CaTiO3 (Pm-3m): theory against experiment

Lattice constant a
- experiment: 3.81 Å (E2_1 (perovskite type))
- experiment: 3.897 Å (cubic perovskite, high-temperature phase, above about 1400 C)
- experiment: 3.85 Å (cubic perovskite, pseudocubic)
- calculated, PBE: 3.888 Å